Calculated properties

* Ir(CH$_2$CHCH$_2$)(CO)$_3$* + O* → Ir(CH$_2$CHCH$_2$)(CO)$_2$* + CO$_2$* on Ir(100): harmonic transition-state theory on RPBE//rev-vdW-DF2 (remark: only an estimate, as no saddle converged) log₁₀(k$_1$/s⁻¹), forward step, per site with θ = 1 for each adsorbed reactant, T = 200 °C -0.8, log₁₀(k$_1$/s⁻¹), forward step, per site with θ = 1 for each adsorbed reactant, T = 300 °C 1.6, log₁₀(k$_1$/s⁻¹), forward step, per site with θ = 1 for each adsorbed reactant, T = 400 °C 3.4, base-10 logarithm of the per-site reverse rate constant in s⁻¹ at 300 °C and unit coverages 6.6
* zinc-blende gallium(III) phosphide, sulfur–vacancy complex (S$_{P}$–V$_{Ga}$), ground-state structure at each charge state q: DFT-r2SCAN (remark: the spin is unsure; not checked against measurements) V$_{rel}$ (q = 0) -8.1 Å3, rate of change of formation energy with (001) in-plane biaxial tensile strain at charge 0 51 meV/%, strain derivative of the defect formation energy for uniaxial stress along [110] (tensile strain positive), charge state 0, minimum over defect orientations -2 meV/%, strain derivative of the defect formation energy for uniaxial stress along [110] (tensile strain positive), charge state 0, maximum over defect orientations 52 meV/%
* reaction Zr(C2H5)CpCl2* → Zr(C2H4)CpCl2* + H* on Al-terminated D023-ZrAl3(110): optB88-vdW//rev-vdW-DF2 (remark: this method puts whole depositions too far uphill; a bond is so stretched that an adsorbate may be little more than its pieces) energy of reaction with all species adsorbed separately -0.04 eV
* initially bare Ag(111), after adsorbing 1.2 Br per nm², reaction Br(g) → Br(surface), 0.86 nm² cell: rev-vdW-DF2//r2SCAN+rVV10 (remark: r2SCAN+rVV10 missed its lab check) coverage-averaged reaction energy, 0 → this coverage -2.82 eV
* single-layer NbOF$_2$ with the NbOI$_2$-type structure, uniform switching path, fixed lattice constants: DFT-PBEsol (remark: not checked against measurements) polarization reversal barrier 4.93 meV per 8-atom cell
* (101) facet of SiO$_2$ in the α-cristobalite phase capped with 4.9 OCH$_3$ per nm², S atom (in C2H5S; bonded to C, and to C of the surface; accepting an H bond from O) of reacted EtSH (split into C3H8S (with CH3 from the slab, with no bond to the surface) and H (on O)), adsorbate coverage of 0.61 per nm²: r2SCAN ΔSCF on r2SCAN+rVV10 geometries (remark: not checked against measurements; other products may be lower) ΔE$_B$(S 2p3/2) relative to S bound to H and C in C₂H₅SH(g) -1.06 eV, initial-state part of the S 2p3/2 shift (relative to S bonded to H and C in gaseous EtSH) 0.06 eV, final-state (screening) part of the S 2p3/2 shift (relative to S bonded to H and C in gaseous EtSH) -1.12 eV
* TiN/Al$_{0.67}$Sc$_{0.33}$N/TiN stack in short circuit ((0001)-oriented wurtzite film, Ti-terminated (111) electrodes), 8 cation planes, ordered zigzag-chain alloy, strained rock-salt TiN (film lattice), abrupt monodomain, Ta replacing the metal of the top electrode's first plane, P toward the top interface: LDA on r2SCAN+rVV10 geometries (remark: not checked against measurements; the electrode is strained by up to 5.6%) shift of the top interface's electron barrier from the unmodified interface's -0.17 eV
* thermal ALD of W on W(110) from W(CH3)6, then N2O, doses: 10 Pa for 2 s then 100 Pa for 10 s, with 5 s purges: a mean-field microkinetic model on rev-vdW-DF2 (worse than guessing on published processes) (remark: this model missed its lab check; the model has no sink for the precursor's carbon, so any that stays limits growth; saturation is unsure, as dense layers rebuild the surface; self-limited growth) net W GPC at 200 °C 2.3 atoms/nm², net W GPC at 300 °C 1.8 atoms/nm², net W GPC at 400 °C 1.4 atoms/nm²
* V_Si near the SiO$_2$/4H-SiC(1-100) interface, in 4H-SiC, 2.8 Å from interface 1, site coordinated by 4 C: DFT-HSE06 (remark: one site in one model; a metastable level; the defect moves or rebonds away from this site; this method missed its lab check) thermodynamic transition level ε(+1/0) relative to the 4H-SiC valence band maximum 2.07 eV, E$_C$ − ε(+1/0) of 4H-SiC 1.07 eV, E$_t$ − E$_v$ (+1/0), a-SiO$_2$ 4.22 eV, trap depth below the conduction band of amorphous SiO$_2$, +1/0 transition 3.25 eV, thermodynamic transition level ε(0/-1) relative to the 4H-SiC valence band maximum 1.93 eV, E$_C$ − ε(0/-1) of 4H-SiC 1.21 eV
* wurtzite beryllia, potassium atom occupying a beryllium lattice site, using elemental reference phases for the atomic chemical potentials: DFT-HSE06 (remark: not checked against measurements) midgap formation energy 7.50 eV, most stable charge state with the Fermi level at midgap -1 e, formation energy at the VBM for charge state +1 9.72 eV, formation energy at the VBM for charge state 0 10.66 eV, formation energy at the VBM for charge state -1 12.28 eV
* isolated H atom on unsupported monolayer MoS$_2$ (1H phase) with one upper-surface S vacancy, at the top of the permeation barrier: r2SCAN+rVV10 z − z$_{mid}$ (height above the sheet's mid-plane) -1.41 Å, Bader charge on H 0.02 e, magnetic moment of H inside the projector-augmented-wave sphere 0.00 Bohr magnetons, minimum interatomic distance d$_{min}$ between guest hydrogen and the sheet's sulfur 1.46 Å, minimum interatomic distance d$_{min}$ between guest hydrogen and the sheet's molybdenum 1.92 Å, displacement of the most displaced sheet atom 0.20 Å
* monoclinic gallia, platinum atom occupying a gallium lattice site, charge 0, spin 1/2, on the Ga site with 6 O at a mean 2.00 Å, about C1 symmetry, nucleus: O with 2 Ga at 1.81 to 1.89 Å and 1 Pt at 2.23 Å, 2.23 Å from the atom with the most spin: PBEsol on HSE06 geometries a$_{iso}$(¹⁷O) -113 MHz, anisotropic ¹⁷O hyperfine coupling constant b (A∥ = a + 2b) -26.0 MHz, nuclear quadrupole coupling constant of ¹⁷O 4.91 MHz, Voronoi spin population of the atom 0.173 electrons